* MoP (P3m1), W substituting for Mo, 1 in 18: r²SCAN density of states within about 0.4 eV of the Fermi level 0.392 states/eV per atom
* Co4Cu3 (R-3m): MEAM (force field) bulk modulus 184 GPa
* ScSCl (Pmmn), sheet, 3 layers: rev-vdW-DF2 hole mass (harmonic mean over directions) 0.447 m_e
* Al<sub>2</sub>NiTa, (110)-oriented film, about 8 Å thick, orientation given in the ordered crystal's axes, with titanium in place of the outermost aluminum: optB88-vdW density of states within about 0.2 eV of the Fermi level 0.894 states/eV per atom